[ωB97M-V//ωB97X-D3(BJ)] RhH(CO)4 + SiHCl → Rh(SiH2Cl)(CO)4 (insertion, gas phase) (remark: this method missed its lab check on activation energies): activation enthalpy at 298 K (from separated reactants, singlet path) = 1.8 kJ/mol
[HSE06 ΔSCF on r2SCAN geometries] amorphous Ga-Zn-O with Ga:Zn = 1:2, Zn atom (neighbours O at 1.95, 2.00, 2.05, 2.13 and 2.26 Å; nearest metal Zn at 2.95 Å), non-defective cell, melt-quench realization 4 (remark: not checked against measurements; a learned potential made the glass): core-level Zn 2p binding-energy shift (relative to its element's mean in the defect-free film) = -0.15 eV
[DD-r2SCAN] monoclinic ZrO2, point defect Y_Zr, N↑ − N↓ equivalent to 2 μB at q = +1 and 1 μB at q = 0, higher-lying local minimum at q = +1 (remark: the same atoms are lower as another defect; from an extrapolated curve; such values missed their lab check): relaxation energy (charge +1, from the geometry of charge 0) = 1.11 eV, Huang Rhys factor (charge +1, from the geometry of charge 0) = 28
[DFT-HSE06] Si2CN4 (space group Aea2), point defect Pb_C: distance from the Pb atom to its nearest neighbour, N (charge -2) = 2.03 Å, displacement of the Pb atom from the lattice site (charge -2) = 0.85 Å, distance from the Pb atom to its nearest neighbour, N (charge -3) = 2.06 Å, displacement of the Pb atom from the lattice site (charge -3) = 0.98 Å
[BEEF-vdW on rev-vdW-DF2 geometries] clean iridium (111) surface, ordered monolayer of the thiol C12H23F3S (R-SH → RS* + ½ H2, R = 12,12,12-trifluorododecyl), molecular coverage 4.49 nm⁻², 2 per periodic cell (remark: this kind of calculation missed its lab check; such changes were mostly too negative): change in work function on coating = -0.11 eV
[PBE0-D3(BJ)/SMD//B3LYP-D4 with no outer waters] [Zr(OH)2(H2O)6]²⁺ + C4H6O5 = [Zr(C4H4O5)(H2O)5]²⁺ + 3 H2O (aqueous), ligand, in any protonation state: L-malate (remark: not checked against measurements, and ωB97M-V/SMD's mean absolute error on binding constants is 9.3 log units): log10 of the equilibrium constant at 25 °C = 9.6
[r2SCAN on r2SCAN+rVV10 geometries] bare NiSi(010), in the setting Pnma, whose b is the shortest axis, surface Si atom (bonded to 4 Ni and Si, and to C of the adsorbate; 0.1 Å above the adsorbate-free surface's top heavy atom; one of 2 alike) beside intact adsorbed CpH, coverage 0.89 per nm² (remark: the thin slab distorts; the surface is metastable, as it has a lower form): Bader charge of Si (ground state) = 0.96 e, Bader charge of Si (with the core hole, counting its charge) = 0.01 e
[DFT-HSE06] zinc-blende AlAs (space group F-43m), Be on Al's site next to Be on Al's site, in its lowest form at each charge (remark: the pair may not be bound; not checked against measurements): lowest principal value of the elastic dipole (positive if it expands the crystal) (charge -2, Fermi level at the valence band top) = -10.1 eV, middle principal value of the elastic dipole (positive if it expands the crystal) (charge -2, Fermi level at the valence band top) = -10.0 eV, highest principal value of the elastic dipole (positive if it expands the crystal) (charge -2, Fermi level at the valence band top) = -9.9 eV
[LAK on r2SCAN geometries] amorphous InGaZnO4 of low density (4.75 g/cm³), H atom (no metal; nearest O at 2.91 and 3.33 Å; H at 0.747 Å) at an O vacancy with two H 3.0 Å away (charge +1; as H2; the missing O was bonded to 1 Ga and 2 Zn; the metals nearest to the vacant site are Ga at 1.8 Å, Zn at 2.6 Å, Zn at 2.8 Å, In at 3.1 Å and Ga at 3.7 Å) (remark: not checked against measurements; a learned potential made the glass; the structure isn't a minimum in HSE06; this form is never the stable one in HSE06): isotropic ¹H hyperfine coupling = 4.1 MHz, principal ¹H hyperfine value (smallest in size) = 2.4 MHz, principal ¹H hyperfine value (middle in size) = 3.2 MHz, principal ¹H hyperfine value (largest in size) = 6.5 MHz
[PBEsol on r2SCAN+rVV10 geometries] zero-bias MIM junction of FE Hf0.5Zr0.5O2(001) (Pca2_1) with Rh(110) on both sides, idealized single-domain stack with sharp interfaces, ordered alloy film of 8 cation planes, its in-plane lattice imposed on cubic close-packed Rh, polarization taken as the change from cubic fluorite (remark: the same calculation in HSE06 missed its lab check): hole barrier (interface that the polarization points toward) = 1.67 eV
[DFT-r2SCAN] amorphous In-Zn-O with In:Zn = 1:3, In atom (bonded to 6 O; 2.46 Å from the defect) at interstitial H (charge +1; as a hydroxyl; nearest metals Zn at 2.4 Å, In at 2.5 Å, Zn at 2.5 Å, In at 2.6 Å and Zn at 3.0 Å) (remark: not checked against measurements; a learned potential made the glass; without the cell's charged background, about 0.2 eV higher per unit of positive charge; with the core hole its sign may differ): initial-state In 1s binding-energy shift (relative to its element's mean in the defect-free film) = 0.18 eV, initial-state In 1s binding-energy shift (relative to the same atom without the defect) = 0.04 eV
[RPBE//r2SCAN+rVV10] (100) surface of β-ZrF4 with one ZrF4 unit added, reaction Zr* + 4 F* + HCOOH(g) → ZrF3(HCOO)(g) + HF(g) at the added Zr atom (originally bonded to 6 F), cell area 1.54 nm² (remark: r2SCAN+rVV10 missed its lab check on which materials etch): overall reaction energy per atom removed = 0.23 eV
[PBEsol ΔSCF on HSE06 geometries] SiO2 film on the Si(001) substrate in model 3, Si atom (bonded to 1 N at 1.71 Å and 3 Si at 2.30 to 2.39 Å; bonded to the added N; 0.8 Å into the Si from the interface) at a Si dangling bond (backed by three Si, a centre of the Pb family) with added NH2 (charge 0; 0.1 Å into the amorphous SiO2 from the interface) in a stack (remark: atoms' shifts narrowly missed their lab check; one small model of the interface; the frozen core made Si's shifts 12% too large in test molecules): core-level Si 2p binding-energy shift (relative to the same atom without the defect) = 0.24 eV, initial-state part of the Si 2p shift (relative to the same atom without the defect) = 0.16 eV, final-state (screening) part of the Si 2p shift (relative to the same atom without the defect) = 0.08 eV
[rev-vdW-DF2 on r2SCAN+rVV10 geometries] P-doped amorphous SiO2 (PSG) with eight Si atoms for every P atom (simulation cell Si32P4O74), reaction P=O + HCl → P(Cl)-OH of one molecule with one P=O bond, one typical site, bond length 1.45 Å, first shell of attacked P: O at 1.45, 1.55, 1.55, 1.59 Å, first shell of double-bonded O: 1 P (remark: not checked against measurements; the glass is a bond-switching model): energy of the molecule beside the bond before it reacts (relative to the free gas and the empty glass) = -0.21 eV
[binary-encounter-Bethe (BEB) theory on G0W0 levels//ωB97X-D3(BJ)] gaseous phenol (remark: not checked against measurements): electron-impact ionization rate coefficient (Maxwellian electrons, kT = 2 eV) = 5.3e-16 m³/s, electron-impact ionization rate coefficient (Maxwellian electrons, kT = 3 eV) = 3.7e-15 m³/s, electron-impact ionization rate coefficient (Maxwellian electrons, kT = 5 eV) = 2.2e-14 m³/s, electron-impact ionization rate coefficient (Maxwellian electrons, kT = 10 eV) = 1.1e-13 m³/s
[DD-PBE0 on HSE06 geometries] C (space group Fd-3m), point defect W_C, charge +1, spin 1/2, about D2d symmetry, nucleus: C with 3 C at 1.50 to 1.52 Å and 1 W at 1.86 Å, 1.86 Å from the atom with the most spin, mean of 4 alike: isotropic ¹³C hyperfine coupling a = -13.7 MHz, axial ¹³C hyperfine coupling b (A∥ = a + 2b) = -0.74 MHz, net spin on the atom (in its Voronoi cell) = 0.021 electrons
[DFT-HSE06] Si2N2O (space group Cmc21), Cr on Si's site, charge -1, spin 3/2, about C1 symmetry, nucleus: Si with 1 O at 1.62 Å and 3 N at 1.66 to 1.74 Å, 3.02 Å from the atom with the most spin: net spin on the atom (in its Voronoi cell) = 0.011 electrons, net s spin on the atom (in its PAW sphere) = 0.002 electrons, net p spin on the atom (in its PAW sphere) = 0.004 electrons, net d spin on the atom (in its PAW sphere) = 0.003 electrons
[LAK on r2SCAN geometries] amorphous In-Ga-Zn oxide (In:Ga:Zn = 10:1:1), O atom (bonded to 3 In; to 4 In without the defect; 2.38 Å from the defect) at an O vacancy (charge +2; the missing O was bonded to 4 In; nearest metals In at 2.1 Å, In at 2.2 Å, In at 2.5 Å, In at 2.6 Å and Zn at 3.4 Å) (remark: such values missed their lab check; a learned potential made the glass): quadrupole coupling C_Q of ¹⁷O = 4.66 MHz
[r2SCAN+rVV10] a single Ir adatom on monolayer 1T-PtSe2 (remark: the adatom is metastable, as it's lower once it enters or rearranges the surface): distance to the nearest Se atom (at its lowest site) = 2.35 Å, height above the clean surface's outermost atom (at its lowest site) = -0.09 Å, Bader charge (at its lowest site) = 0.17 e, magnitude of its Hirshfeld spin moment (at its lowest site) = 0.52 μB
[DFT-r2SCAN] amorphous In-Ga-O with In:Ga = 2:1, Ga atom (bonded to 5 O; 3.91 Å from the defect) at an O vacancy (charge 0; the missing O was bonded to 2 In and 1 Ga; nearest metals Ga at 1.5 Å, In at 1.9 Å, In at 2.4 Å, In at 3.2 Å and Ga at 3.3 Å) (remark: such values missed their lab check; a learned potential made the glass): quadrupole coupling C_Q of ⁷¹Ga = 9.3 MHz, field-gradient asymmetry η = 0.87
[harmonic transition-state theory on r2SCAN+rVV10//rev-vdW-DF2] MoF6* dissociation into MoF5* and F* on Si-terminated Mo3Si(110) with 17.7 preadsorbed Mo atoms per nm², A = 1.35 nm² (remark: the same calculation in rev-vdW-DF2 missed its lab check on clean surfaces' barriers; no saddle, as the path falls straight to the products; may be too fast, as any rise to the separated fragments isn't counted): log10 of the reaction probability per collision from the gas (300 °C) = 0.0
[DD-RSH-CAM] ordered ZnSe0.25S0.75 (space group P-43m), point defect O_i, ordered alloy (remark: a lower state may be missing; this method missed its lab check): highest stable charge = 2 e, lowest stable charge = -2 e
[DFT-HSE06] diamond cubic Si, (Pt_Si + Li_i) complex, charge 0, spin 1/2, about C1 symmetry, nucleus: Si with 4 Si at 2.35 to 2.36 Å, 3.86 Å from the atom with the most spin, mean of 2 alike (remark: the ground state is unsure): net spin on the atom (in its Voronoi cell) = 0.033 electrons, net s spin on the atom (in its PAW sphere) = 0.003 electrons, net p spin on the atom (in its PAW sphere) = 0.010 electrons, net d spin on the atom (in its PAW sphere) = 0.002 electrons
[r2SCAN+rVV10] pristine Mo(110), band of the C-H stretch of CH3 bonded to C (the lower in wavenumber of 2 such; one mode per cell) at the reacting site before the step Et* → CH2=CH2* + H* (earlier: Et is adsorbed alone), simulation cell of 1.1 nm²: mean length of the stretching bonds = 1.155 Å, Cartesian force constant between the bond's two atoms (along the bond) = 15.9 eV/Å²